We ran r2SCAN+U on tetragonal Ti<sub>6</sub>VTc<sub>3</sub>O<sub>20</sub> [I4<sub>1</sub>md, tetragonal] and found that its altermagnetic (AM) stabilisation energy ΔE = min(E<sub>non</sub>-AM) − min(E<sub>AM</sub>) is -2.7 meV per magnetic atom.
We ran r2SCAN+U on ZnV7O12 [P1] and found that its theoretical energy gap is 0.5 eV.